Calculations on LiCuTi₄S₈ (space group F4̄3m, cubic) with GFN1-xTB (tight binding) yield a volume per atom of 17.3 Å³ per atom.
With MACE-MPA-0 (machine-learned potential), we obtain for Ni₁₀Zn₃Si₃ (space group Amm2, orthorhombic) a volume per atom of 11.4 Å³ per atom.